Relaxed structures from a DFT study of the gas-phase protolysis Mo(CH3O)2F4 + CH3OH → Mo(CH3O)3F3 + HF

They can include metastable forms and fragments. Learned potentials proposed many of the starting structures.

A free molecule (2 C, 4 F, 6 H, 1 Mo and 2 O atoms, singlet), relaxed in ωB97X-D3(BJ):
15
pbc="F F F"
Mo -0.63 0.623 0.162
C 0.46 -0.913 2.468
H 1.511 -0.655 2.265
H 0.226 -1.901 2.041
H 0.265 -0.907 3.55
O -0.372 0.054 1.863
C 0.253 0.207 -2.651
H -0.022 0.662 -3.614
H 0.033 -0.872 -2.66
H 1.321 0.372 -2.439
O -0.512 0.821 -1.637
F 1.251 0.647 0.091
F -2.466 0.659 0.244
F -0.649 2.419 0.556
F -0.669 -1.216 -0.24

A free molecule (3 C, 3 F, 9 H, 1 Mo and 3 O atoms, singlet), relaxed in ωB97X-D3(BJ):
19
pbc="F F F"
Mo 0.133 0.135 -0.053
C 1.054 -2.13 -1.765
H 2.087 -2.11 -1.383
H 1.005 -1.565 -2.71
H 0.722 -3.167 -1.921
O 0.204 -1.516 -0.819
C 0.73 -0.014 2.868
H 0.609 1.068 3.033
H 0.316 -0.58 3.715
H 1.799 -0.246 2.737
O 0.036 -0.378 1.692
C -2.345 1.577 -0.882
H -2.13 2.482 -0.291
H -2.014 1.733 -1.921
H -3.42 1.348 -0.853
O -1.631 0.49 -0.332
F 2.016 0.079 0.092
F 0.489 0.88 -1.752
F 0.34 1.914 0.547

The products' complex (3 C, 4 F, 10 H, 1 Mo and 3 O atoms, singlet), relaxed in ωB97X-D3(BJ):
21
pbc="F F F"
Mo -0.797 0.084 -0.417
C -0.155 -2.047 1.592
H 0.932 -1.931 1.72
H -0.371 -2.814 0.832
H -0.617 -2.32 2.552
O -0.705 -0.813 1.175
C 0.156 0.066 -3.24
H 1.236 0.046 -3.028
H -0.051 0.696 -4.118
H -0.211 -0.959 -3.407
O -0.52 0.619 -2.13
F 1.132 -0.3 -0.492
F -2.625 0.315 -0.439
F 2.414 0.289 1.602
F -1.015 -1.649 -1.146
C -0.151 2.16 1.701
H -0.214 1.34 2.434
H 0.875 2.552 1.675
H -0.863 2.961 1.949
O -0.477 1.654 0.42
H 2.025 0.052 0.766

The products' complex (3 C, 4 F, 10 H, 1 Mo and 3 O atoms, singlet), relaxed in ωB97X-V:
21
pbc="F F F"
Mo -0.805 0.072 -0.417
C -0.155 -2.057 1.605
H 0.927 -1.926 1.77
H -0.336 -2.827 0.838
H -0.644 -2.338 2.55
O -0.708 -0.828 1.173
C 0.149 0.084 -3.249
H 1.232 0.085 -3.045
H -0.078 0.717 -4.12
H -0.197 -0.949 -3.423
O -0.531 0.614 -2.129
F 1.129 -0.282 -0.485
F -2.633 0.28 -0.451
F 2.393 0.257 1.631
F -0.986 -1.66 -1.15
C -0.139 2.172 1.688
H -0.207 1.371 2.444
H 0.897 2.539 1.635
H -0.828 2.996 1.929
O -0.5 1.643 0.425
H 2.018 0.037 0.782

A free molecule (3 C, 3 F, 9 H, 1 Mo and 3 O atoms, singlet), relaxed in ωB97X-V:
19
pbc="F F F"
Mo 0.142 0.143 -0.054
C 1.053 -2.136 -1.769
H 2.09 -2.121 -1.394
H 0.999 -1.58 -2.72
H 0.712 -3.173 -1.912
O 0.213 -1.506 -0.822
C 0.731 -0.016 2.875
H 0.609 1.066 3.05
H 0.308 -0.59 3.714
H 1.802 -0.248 2.753
O 0.046 -0.369 1.69
C -2.352 1.577 -0.885
H -2.149 2.487 -0.296
H -2.026 1.735 -1.927
H -3.425 1.333 -0.853
O -1.622 0.5 -0.334
F 2.022 0.088 0.089
F 0.497 0.889 -1.75
F 0.351 1.92 0.544
